According to ωB97M-V//r2SCAN+rVV10, the reaction N-H* + V(NMe2)4 → N-V(NMe2)3* + HNMe2 (first ligand exchange) on β-Si$_3$N$_4$(0001) with 6.0 surface NH$_2$ and 6.0 surface NH species per square nanometre (1.50 nm² simulation cell) (remark: not checked against measurements; includes a rearrangement after desorption) has a desorption energy of the gaseous product of -0.71 eV.

According to HSE06-D3(BJ)//r2SCAN+rVV10, the etch step (*C)2CH2 → the surface without it + CH2(g) (CH2 leaving; once the site has reacted with 1 H2) on diamond(111) fully capped with H (one H per top C, 1.0 ML) (lateral cell size: 0.88 nm²) (remark: r2SCAN+rVV10 missed its lab check on desorption; the path was followed in a higher electronic state) has a desorption energy of the gaseous product of 0.16 eV.

According to HSE06-D3(BJ)//r2SCAN+rVV10 with a CCSD(T) cluster correction, the etch step (*NH)2(*O)SiF + HF(g) + HF(g) → (*NH)2SiF2 + *OH + HF(g) (HF breaking the Si-O back bond, with a second HF as the proton's relay; NH in place of two of the site's O neighbours) on α-cristobalite SiO2(101) with 4.9 single silanols per nm² (1.63 nm² cell) (remark: not checked against measurements; a better way to the gas may need less) has a desorption energy of the gaseous product of 0.46 eV.

At the rev-vdW-DF2//r2SCAN+rVV10 level, the etch step (*Ge)GeI3 + I(g) → *Ge• + GeI4(g) (I• breaking the last Ge-Ge back bond) on Ge(111) whose top-layer Ge atoms each carry one H (in-plane supercell area: 1.25 nm2) (remark: not checked against measurements; its electronic state is in doubt; other bonds change too) shows a desorption energy of the gaseous product of 0.43 eV.

At the RPBE//r2SCAN+rVV10 level, the etch step *OH + *OH → *O + H2O(g) (H2O forming from OH and a neighbouring OH; once the site has reacted with 2 HBr) on bare monoclinic ZrO2(001) (1.07 nm² cell) (remark: not checked against measurements; the product is barely a minimum; the surface is metastable, as it has a lower form) shows a desorption energy of the gaseous product of 0.49 eV.

According to rev-vdW-DF2//r2SCAN+rVV10, the etch step *RuI + *I → RuI2(g) (the Ru is an adatom, and takes I from the terrace) on Ru(0001) with 4.0 I/nm² on the terrace (in-plane supercell area: 1.01 nm2) (remark: not checked against measurements; the open-shell product is less sure) has a desorption energy of the gaseous product (from its lowest adsorbed form found) of 6.03 eV.

At the HSE06-D3(BJ)//r2SCAN+rVV10 level, the reaction NH3(g) + C2H5* → NH2* + C2H6(g) (exchange with a surface group; the molecule's H atom bonds to the surface group's C atom, and the rest of the molecule stays on the surface) at a surface Ga atom on otherwise clean GaN(10-10) (a neighbouring N bears H, 1.32 nm² cell) (remark: not checked against measurements; includes a rearrangement after desorption) shows a desorption energy of the gaseous product of -0.10 eV.

At the RPBE//r2SCAN+rVV10 level, the reaction N-H* + ZrCp(NMe2)3 → N-Zr(C5H5)(NMe2)2* + HNMe2 (first ligand exchange) on TiN(111), with a full layer of NH in the places of the next N (0.93 nm² cell) (remark: not checked against measurements; includes a rearrangement after desorption) shows a desorption energy of the gaseous product of -1.96 eV.

At the HSE06-D3(BJ)//r2SCAN+rVV10 level, the etch step *Al + *NH2 + HCl(g) → *Al-Cl + NH3(g) (HCl turning NH2 into NH3; once the site has reacted with 1 HCl) on AlN(10$\bar{1}$0) passivated with a single NH$_2$ on every outermost Al and a single H on every outermost N (lateral cell size: 0.93 nm²) (remark: not checked against measurements; a better way to the gas may need less; includes a rearrangement after desorption; includes the relief of any strain from the step before) shows a desorption energy of the gaseous product of -2.02 eV.

According to HSE06-D3(BJ)//r2SCAN+rVV10, the reaction NH3(g) + CH3* → NH2* + CH4(g) (exchange with a surface group; the molecule's H atom bonds to the surface group's C atom, and the rest of the molecule stays on the surface) at a surface In atom on otherwise clean InN(10-10) (a neighbouring N bears H, 1.61 nm² cell) (remark: not checked against measurements; includes a rearrangement after desorption) has a desorption energy of the gaseous product of 0.07 eV.

According to r2SCAN+rVV10, the etch step *OH + *OH → *O + H2O(g) (H2O forming from OH and a neighbouring OH; once the site has reacted with 2 HF) on bare RuO2(110) (1.18 nm² cell) (remark: not checked against measurements; a better way to the gas may need less; other bonds change too; r2SCAN+rVV10's magnetism here may be an artefact) has a desorption energy of the gaseous product of 2.29 eV.

At the rev-vdW-DF2//r2SCAN+rVV10 level, the etch step (*Si)2(*SiH)Si(NH2) + HF(g) + HF(g) → (*Si)(*SiH)SiF(NH2) + *SiH + HF(g) (HF breaking the Si-Si back bond, with a second HF as the proton's relay) on Si(100)-(2×1), with one NH2 and one H on each dimer, and every NH2 on the same side of the row (1.18 nm² cell) (remark: not checked against measurements; a better way to the gas may need less) shows a desorption energy of the gaseous product of 0.36 eV.

At the r2SCAN+rVV10 level, the etch step *Al + *OH + HI(g) → *Al-I + H2O(g) (HI turning OH into H2O) on hydroxylated α-Al$_2$O$_3$(1$\bar{1}$02) with surface densities of 4.1 nm⁻² terminal OH and 4.1 nm⁻² bridging OH (lateral cell size: 1.22 nm²) (remark: not checked against measurements; a better way to the gas may need less) shows a desorption energy of the gaseous product of 1.53 eV.